First-principles data

volume diffusion of C in fcc Rh was studied in r²SCAN (remark: this method missed its lab check), where its activation energy including any defect formation equals 1.61 eV.